Compound & Space group & Case & Functional & Result \\
\hline
NaAgBi$_{2}$S$_{4}$ & C2/m & - & hybrid DFT (HSE06) & calculated least direct gap 2.07 eV \\
AgScS2 & R3m & - & QSGW & calculated band gap 2.80 eV \\
Li$_{2}$IrSi & F-43m & - & DFT (PBEsol) & net moment 0.00 μB/atom \\
PbTe & R-3m & temperature: 600, bands: hse06, doping: 20 & Boltzmann transport in two models of scattering (r2SCAN's bands fitted to HSE06's, with spin-orbit coupling) & two-signed Seebeck coefficient at 600 K -2 μV/K \\
Cs$_{3}$Au$_{3}$Sb$_{2}$ & R-3m & - & r2SCAN+rVV10 & static permittivity 13.2 \\
Li3BiZn2O6 & C2/m & - & DFT (r2SCAN) & volume 10.1 Å³/atom \\
CaN & C2/m & - & r2SCAN+rVV10 & energy of formation -0.91 eV/atom \\
rhombohedral K2Sn2O3 & R-3m & - & r2SCAN+rVV10 & asymmetry η of the gradient at K 0.00; quadrupole coupling of ³⁹K 4.97 MHz \\
Ca2Pt & Fm-3m & - & PBEsol with the coupling to phonons & Sommerfeld coefficient γ 1.77 mJ/(mol K²) \\
Ti2AsSe & P-6m2 & - & DFT (PBEsol) & volume 16.7 Å³/atom \\
K$_{2}$BaMgPt & P4/nmm & - & DFT (r2SCAN) & mean absorption of a small sphere in water from 700 to 1350 nm 13.2 μm² per μm³; mean absorption of a small sphere in water from 400 to 700 nm 54.4 μm² per μm³ \\
Pb$_{4}$MnSe$_{5}$ & R-3m & - & r2SCAN+rVV10 & electron mass in the lightest direction 0.18 mₑ; electron mass in the heaviest direction 0.36 mₑ; density-of-states mass of the electrons 0.80 mₑ; electrons' distance to the next band at their edge 0.22 eV; electrons' least distance to the next band, among the states near their edge 0.09 eV; hole mass in the lightest direction 0.16 mₑ \\
BaAlSn & P-6m2 & - & DFT (r2SCAN) & density 4.81 g/cm³; energy above competing phases 15 meV/atom; cohesive energy 3.53 eV/atom; states at Fermi level 0.45 per eV per atom \\
Ti$_{3}$N$_{2}$H$_{2}$ & R-3m & - & isotropic Eliashberg theory in PBEsol & superconducting temperature by isotropic Eliashberg theory 0.4 K \\
NaPd2H2 & I4/mmm & - & DFT (r2SCAN) & volume 10.9 Å³/atom \\
NH$_{2}$Cl & P2$_{1}$ & - & r2SCAN+D4 & field gradient Vzz at Cl 46.78 10²¹ V/m²; asymmetry η of the gradient at Cl 0.02; quadrupole resonance frequency of ³⁵Cl 46.21 MHz; quadrupole coupling of ³⁵Cl 92.42 MHz \\